Q: What does DFT-LDA give for HfSe4Sn (space group Pc, No. 7)?
A: The computed E_gap is 0.00 eV.

Q: What does PBEsol+D3(BJ) give for the (001) surface of Au3Cd2 (space group C2/m) (4.7 Å film) (remark: doubtful)?
A: The DOS near E_F (about ±0.2 eV) is 0.267 states/eV per atom.

Task: estimate the HSEsol result for a sheet of 2H-SnS2 (space group P-3m1) (4 layers).
Answer: E_vac − E_CBM 5.08 eV
In experiments on SnS2 (P-3m1), the electron affinity is 4.24 eV.

Q: What does r2SCAN meta-GGA give for Li4PH (space group I41/a)?
A: The computed E_gap is 1.56 eV.

Task: estimate the revPBE result for the (0 1 0) surface of Cl4MnNa2 (space group Pbam, No. 55) (12.0 Å film).
Answer: net magnetization 0.71 μ_B/atom

Task: estimate the DFT-LDA result for the (0 1 0) surface of GeSiTi (space group Imm2, No. 44) (8.7 Å film).
Answer: workfunction 4.49 eV

Q: What does PET-OMat-S (machine-learned potential) give for the (1 0 0) surface of AgLi2Sb (space group Cmcm, No. 63) (4.0 Å film)?
A: The surface energy per unit area is 0.39 J m⁻².

Q: What does DFT (PBEsol) give for a neutral Sn-on-Si antisite (site 4 of 6) in Si3GeSn2 (space group P1) (24-atom cell, from the pure elements) (remark: doubtful)?
A: The formation energy E_f is 0.00 eV.

Q: What does AM05 give for a 2D slab of BiS3Sb?
A: The ionization energy is 5.90 eV.

Task: estimate the rev-vdW-DF2 result for a 2D slab of CuO2Sn (space group P4mm, No. 99) (1 layer).
Answer: DOS near E_F (about ±0.2 eV) 0.244 states/eV per atom

Q: What does GLLB-SC give for S3Sb2 (space group Pnma, No. 62)?
A: The effective mass of electrons is 0.51 m_0.

Q: What does r2SCAN meta-GGA give for the neutral titanium vacancy in As2Cu4P2Ti (space group P4/mmm, No. 123) (36-atom cell, from the pure elements) (remark: doubtful: it includes the strain energy of another functional's geometry)?
A: The formation energy E_f is 3.60 eV.

Task: estimate the r²SCAN+D3(BJ)-ATM result for the (0 0 1) surface of AlO4Ta (space group C2/m, No. 12) (18.4 Å film).
Answer: E_vac − E_CBM 2.83 eV

Q: What does DFT (PBE) give for the (110) surface of zinc-blende GaN (space group F-43m) (4.8 Å film)?
A: The ionization energy is 5.45 eV.
Experiment gives GaN (P63mc) an ionisation energy of 7.5 eV (p-type; sum of electron affinity and band gap).

Task: estimate the DFT (PBEsol) result for the (1 1 0) surface of sphalerite-type CdSe (17.2 Å film).
Answer: surface energy per unit area 0.34 J m⁻²

Task: estimate the DFT (PBE) result for the (11-20) surface of Sr2NF (space group R-3m) (3.8 Å film).
Answer: computed minimum direct band gap 0.467 eV